Formula  Space group  System  Functional  Remark  Static dielectric constant ε<sub>0</sub>  experiment
lanthanum silver oxide LaAgO<sub>2</sub>  P6<sub>3</sub>/mmc, no. 194  at 10 GPa  BLYP  -  10.3  -
beta-Si<sub>3</sub>N<sub>4</sub>  -  +0.75% biaxial strain in the (0001) plane  DFT (PBE)  -  8.3  unstrained Si3N4 (β, P63/m): static permittivity = 7.9 (ceramic, 298 K)
ordered In<sub>0.5</sub>Al<sub>0.5</sub>P<sub>0.5</sub>As<sub>0.5</sub>  Pmm2, no. 25  -3% biaxial strain in the (001) plane  DFT (PBEsol)  doubtful  13.0  -
wurtzite MgO  -  +1.5% shear strain between [11-20] and [1-100]  DFT (PBEsol)  -  6.0  unstrained MgO (phase not stated): static permittivity = 9.6 (80 K, at 10-1000 GHz)
rhombohedral KAsF<sub>6</sub>  -  +1.5% uniaxial strain along [11-20]  DFT (PBE)  -  7.2  -
BBiO4  I-4  -  DFT (PBEsol)  -  12.6  -
K2NiF4-type SnBa<sub>2</sub>O<sub>4</sub>  -  +3% biaxial strain in the (110) plane  DFT (PBEsol)  -  23.9  -
ordered Sn<sub>0.5</sub>Si<sub>0.5</sub>O<sub>2</sub>  Cmmm, no. 65  -2% biaxial strain in the (001) plane  DFT (PBEsol)  -  13.0  -
TiO2  P6222  -  DFT (r2SCAN)  -  7.8  TiO2 (rutile, P42/mnm): static permittivity = 173 (single crystal, along the principal crystal axis)
YSi<sub>2</sub>TaO<sub>8</sub>  I-4m2, no. 119  +4.5% shear strain between [001] and [110]  DFT (PBEsol)  -  12.6  -
ordered AlAs<sub>0.25</sub>Sb<sub>0.75</sub>  I-42m, no. 121  -  DFT (PBEsol)  doubtful  13.1  -
barium gallium tantalum oxide Ba<sub>2</sub>GaTaO<sub>6</sub>  Fm-3m, no. 225  -  DFT (PBEsol)  -  27.3  -
GeO2  P6222  on the lattice of TiO2  r2SCAN+D3(BJ)  -  6.3  unstrained GeO2 (phase not stated): static permittivity = 7.44 (in the basal plane, 298 K, infrared)
LiF  Fm-3m  -  DFT (PBE)  -  10.5  static permittivity = 9.27 (293 K, at 1 MHz)
ordered In<sub>0.5</sub>Ga<sub>0.25</sub>Al<sub>0.25</sub>P  Cm, no. 8  -  DFT (r2SCAN)  -  11.6  -
gallium aluminum nitride Ga<sub>2</sub>AlN<sub>3</sub>  P3m1, no. 156  +3% uniaxial strain along [11-20]  DFT (LDA)  -  9.5  -
HfTiZr2O8  I-42m  -  DFT (PBEsol)  -  39.5  -
Cu2InScO4  P2/m  -  DFT (PBEsol)  -  11.5  -
rhombohedral TiBaO<sub>3</sub>  -  -  DFT (PBE)  -  31.5  static permittivity = 500 (trigonal perovskite, 173 to 203 K, approximate, below 100 MHz)
columbite-type SnO<sub>2</sub>  -  -  DFT (r2SCAN)  -  11.7  SnO2 (P42/mnm): static permittivity = 9 (ceramic)
LiI  Fm-3m  -  DFT (PBE)  -  21.2  static permittivity = 16.85
GaAs  F-43m  on the lattice of GaP  DFT (PBEsol)  -  13.2  unstrained GaAs (F-43m): static permittivity = 13.1 (300 K)
B2 CsCl  -  -0.75% biaxial strain in the (110) plane  DFT (PBE)  -  9.7  unstrained CsCl (Pm-3m): static permittivity = 7.2 (infrared reflectivity oscillator fit)
CaBa<sub>2</sub>TeO<sub>6</sub>  I4/m, no. 87  -  DFT (PBE)  -  19.7  -
ordered CaZr<sub>0.5</sub>Ti<sub>0.5</sub>O<sub>2</sub>S  I4mm, no. 107  on the lattice of Pb2ZrTiO4S2  DFT (LDA)  -  20.6  -
Ti<sub>2</sub>Si<sub>3</sub>C<sub>5</sub>  P3m1, no. 156  at 10 GPa  DFT (PBEsol)  doubtful  17.9  -
Zn4SeTe3  P3m1  -  DFT (PBEsol)  doubtful  11.2  -
lithium niobium oxide LiNbO<sub>3</sub>  R3m, no. 160  -  DFT (PBE)  -  23.7  LiNbO3 (R3c): static permittivity = 28 (single crystal, 298 K, component along modulating field)
ordered Ti<sub>0.25</sub>Hf<sub>0.75</sub>O<sub>2</sub>  C2/m, no. 12  -  DFT (PBE)  -  112.9  -
Mg2SnSiO6  R3  +2.4% uniaxial strain along [0001]  DFT (PBE)  -  11.6  -
HfGeO<sub>4</sub>  Cmmm, no. 65  -  DFT (PBE)  -  22.0  -
ordered ZnTe<sub>0.75</sub>S<sub>0.25</sub>  P-43m, no. 215  -1.6% biaxial strain in the (001) plane  DFT (PBEsol)  doubtful  11.3  -